Computed values

When β-AlK3F6 is calculated with diffusion Monte Carlo on cohesion (with LDA's fixed nodes, against r²SCAN), the correction by diffusion Monte Carlo to the cohesive energy is 0.01 eV per atom.

We ran diffusion Monte Carlo on cohesion (with LDA's fixed nodes, against r²SCAN) on KBPO4F (Cc) and found that its correction by diffusion Monte Carlo to the cohesive energy is -0.03 eV per atom.

We ran diffusion Monte Carlo on cohesion (with LDA's fixed nodes, against r²SCAN) on SiP (R3m, No. 160) and found that its correction by diffusion Monte Carlo to the cohesive energy is -0.02 eV per atom.

We ran diffusion Monte Carlo on cohesion (with LDA's fixed nodes, against r²SCAN+rVV10) on Na2BaS2 (P-3m1) and found that its correction by diffusion Monte Carlo to the cohesive energy is -0.13 eV per atom.